Computed values

| Crystal | Functional | Remark | Result |
|---|---|---|---|
| amorphous SiO2/predominantly crystalline HfO2 with an oxide layer of praseodymium at 10.9×10¹⁴ cations/cm² | DFT (r2SCAN) | a learned potential made the glass; this method failed its lab check | ΔVth -0.858 V; extra thickness 4.202 Å; energy per cation relative to the crystalline oxide -0.379 eV |
| P212121 ZnO2H2(001)/P63mc AlN(10-10) heterojunction | r2SCAN+rVV10 with HSE06 band edges | - | valence band discontinuity ΔEv (positive if higher in the film) -0.36 eV; conduction band discontinuity ΔEc (positive if higher in the film) -1.08 eV |
| Cd(0001)/Ti-terminated Ti2GaC(0001) stack | r2SCAN+rVV10 | - | work of separation W_sep 3.10 J m-2; effective work of adhesion min(W_sep, 2γ_metal) 0.92 J m-2; contact angle 0 deg; interlayer distance at the interface 2.42 Å |
| Hf2Ga3 on Si(110) | r2SCAN with HSE06 band edges | this method failed its lab check | φBn 0.43 eV; φBp 0.69 eV |
| largely disordered Ti3Ba/ZrO2 interface | r2SCAN with HSE06 band edges | a learned potential made the glass; doubtful | φBp 4.269 eV |
| Ru(0001) on Si-ended W5Si3(110) (W5Si3 structure) | r2SCAN+rVV10 | - | interlayer distance at the interface 1.66 Å |
| Im-3m Ta(111) deposited on P63/mmc MoTe2(0001) | r2SCAN+rVV10 with HSE06 band edges | this method failed a lab check: a barrier's change between two metals on one substrate | φBn 0.34 eV; φBp 0.87 eV |
| VTe2/1L-PtSe2 | r2SCAN+rVV10 with HSE06 band edges | this method failed a lab check: a barrier's change between two contacts, against spectra | φBn 0.817 eV; φBp 0.924 eV |